Calculated properties

Crystal & Symmetry & System & Method & Remark & Surface energy [J/m2] \\
\hline
Ca4Mg & P-421c & (001) surface, 7.7 Å film & MEAM (force field) & - & 0.53 \\
FeCo3Ni8 & P-31m & (10-10) surface, 11.0 Å film & GAM & doubtful: it includes the strain energy of another functional's geometry & 2.54 \\
Ca4SnP & P4/mmm & (101) surface, 4.1 Å film & HSE06 & doubtful: it includes the strain energy of another functional's geometry & 0.50 \\
Y$_4$CTe$_2$(001) slab & No. 12 & slab thickness = 7.3 Å & PET-OMAD-S (machine-learned potential) & - & 0.52 \\
Nb$_5$Te$_4$(101) slab & No. 87 & slab thickness = 3.4 Å & HSE06 & doubtful: it includes the strain energy of another functional's geometry & 1.10 \\
SrAuP(11$\bar{2}$0) slab & No. 187 & slab thickness = 8.6 Å & MACE-MPA-0 (machine-learned potential) & - & 0.79 \\
V$_4$NiGa(010) slab & No. 65 & slab thickness = 6.2 Å & HSE06 & doubtful: it includes the strain energy of another functional's geometry & 3.78 \\
La$_2$Ni$_3$Si$_2$(001) slab & No. 12 & slab thickness = 5.9 Å & r²SCAN & - & 1.47 \\